Simulation summary

According to r²SCAN, orthorhombic Au5Ni in Cmmm has a nearest-neighbour Ni–Au distance of 2.78 Å and an Au–Au nearest-neighbor distance of 2.80 Å.

According to r²SCAN+rVV10, orthorhombic Bi in Pmmn has a N_6s(EF) of Bi in states/(eV·Bi atom) of 0.019 and a N_6p(EF) of Bi in states/(eV·Bi atom) of 0.16.

At the r²SCAN+rVV10 level, tetragonal PrRbSe4 in P4/nbm shows a mh* (ab plane) of 0.32 m₀ and a c-axis hole effective mass of 46 m₀.

According to r²SCAN+rVV10, orthorhombic ZrY3Sb4 in Cmmm has a mean interband ε″ (800–2500 nm) of 8.8.

According to r²SCAN, monoclinic CuPdLa in C2/m has a Cu–Cu nearest-neighbor distance of 2.47 Å, a nearest-neighbour Pd–Cu distance of 2.58 Å and a nearest-neighbour La–Pd distance of 3.06 Å.

According to r²SCAN, tetragonal CuNaPS4 in I4/mcm has a density of states effective mass for electrons of 5.1 m₀, a conduction band effective density of states Nc at room temperature of 2.9e+20 per cm³, an energy of the next same-spin conduction band above the lowest conduction band of 0.00 eV, a mh of 0.77 m₀, a density of states effective mass of holes of 3.6 m₀ and a Nv at room temperature of 1.7e+20 per cm³.

According to r²SCAN+rVV10 shifted to the HSE06 gap, orthorhombic Cd2RbCl5 in Cmcm has a real part of the refractive index for E ∥ a at 589 nm of 1.81, a refractive index along the b axis at 589 nm of 1.82 and a refractive index along the c axis at 589 nm of 1.84.

According to r²SCAN, tetragonal Ir3Ti2Sc in P4/mmm has a C_abs/V of a small sphere in water (400–700 nm) of 8.9 μm²/μm³ and a C_abs/V of a small sphere in water (700–1350 nm) of 4.2 μm²/μm³.

At the r²SCAN+rVV10 level, monoclinic PaHo2K2S6 in C2/m shows a total magnetic moment without the 4f contribution of 1 μB per formula unit and a magnetic polarization J with 4f moments omitted of 0.038 T.

At the HSE06 level, Ca4AuInPb2 in R-3m shows a calculated band gap of 0.00 eV.

According to r²SCAN, monoclinic NiCe2Se4 in P21/m has a volume of 23.8 Å^3/atom.

According to r²SCAN, Zr3PdPt2InAl2 in Amm2 has an ε2^inter(0.5 eV) of 14, an ε2^inter(0.75 eV) of 24, an ε2^inter(1 eV) of 35, an ε2^inter(1.25 eV) of 25, an ε2^inter(1.5 eV) of 25 and an ε2^inter(2 eV) of 32.

According to r²SCAN+U, tetragonal Mo2CeNaO8 in I-4 has an E_above_hull of 0.0 meV atom⁻¹ and a ρ_calc of 4.91 g/cc.

At the r²SCAN+rVV10 level, hexagonal UGdH2I4 in P-6m2 shows a Gd-site μ_spin magnitude (incl. SOC) of 6.87 μ_B, a U-site μ_spin magnitude (incl. SOC) of 2.23 μ_B and a net spin moment with SOC of 2.89 μB per formula unit.

At the r²SCAN level, tetragonal HfSrO3 in P4mm shows an electric field gradient Vzz at Sr of 0.096 ×10²¹ V/m², a quadrupole asymmetry parameter for strontium of 0.00, a magnitude of CQ(Sr) of 0.707 MHz, a maximum strontium nuclear quadrupole resonance (NQR) frequency of 0.118 MHz, an electric field gradient Vzz at Hf of 0.082 ×10²¹ V/m² and a quadrupole asymmetry parameter for hafnium of 0.00.

According to r²SCAN+rVV10, trigonal LuTeI in P3m1 has a calculated minimum direct band gap with spin-orbit coupling of 2.62 eV.

At the r²SCAN+U+rVV10 level, Tl3CaMn2Cl9 in P-3m1 shows a magnitude of CQ(Mn) of 1.42 MHz and a maximum manganese nuclear quadrupole resonance (NQR) frequency of 0.426 MHz.

According to r²SCAN, tetragonal InAgMg2 in I4/mmm has a C_abs/V of a small sphere in water (400–700 nm) of 8.7 μm²/μm³ and a C_abs/V of a small sphere in water (700–1350 nm) of 2.4 μm²/μm³.

At the r²SCAN+rVV10 level, monoclinic Pb6SeS5 in C2/m shows a calculated minimum direct band gap of 0.58 eV and a calculated SOC-corrected band gap of 0.09 eV.

At the r²SCAN level, BaCu2V2O8 in P-1 shows a magnetic moment of 0.00 μ_B/atom.

At the r²SCAN level, rhombohedral Np3ULi3S8 in R-3m shows a magnetic moment at the U site of 2.01 μ_B and a magnetic moment at the Np site of 3.64 μ_B.

According to r²SCAN, Ni7Ir3 in C2/m has a stiffness coefficient c11 of 408 GPa, a stiffness coefficient c12 of 205 GPa, a stiffness coefficient c13 of 135 GPa, a stiffness coefficient c22 of 348 GPa, a stiffness coefficient c23 of 194 GPa and a stiffness coefficient c33 of 397 GPa.

At the r²SCAN+rVV10 shifted to the HSE06 gap level, orthorhombic GaBa3As3 in Pnma shows a real part of the refractive index for E ∥ a at 589 nm of 3.51, a refractive index along the b axis at 589 nm of 3.78 and a refractive index along the c axis at 589 nm of 3.47.

According to r²SCAN+U, trigonal SnCoTeO6 in P-31c has a shear modulus of elasticity of 63.1 GPa, a Young's modulus of elasticity of 165 GPa, a Poisson's ratio of 0.30, a ρ_calc of 6.35 g/cc, a hydrostatic bulk modulus of 130 GPa and a universal elastic anisotropy index of 0.63.